Calculated properties

Compound; Space group; Theory; Remark; AgCdCl3–AgCdI3 mixing energy (C2/m endmembers as reference) [meV per atom]
monoclinic AgCdICl2; Cm; LDA; doubtful: the cell and its end members may not have kept one structure; 13.64